{"formula": "fluorinated α-Al2O3(0001) with 5.1 terminal F and 5.1 bridging F per nm²", "case": "recoil ejection of Al from the surface, kick along the outward normal to Al, 5 Al-O and 1 Al-F bonds to the surface, 3.24 Å below the highest atom, 1.37 nm² cell at 0 K", "xc": "r²SCAN", "mean length of its Al-O bonds to the surface (before the kick) [Å]": 1.87, "length of its Al-F bond to the surface (before the kick) [Å]": 1.90, "Bader charge of the kicked Al (before the kick) [e]": 2.51, "mean Bader charge of the F bonded to it (before the kick) [e]": -0.92, "mean Bader charge of the O bonded to it (before the kick) [e]": -1.66}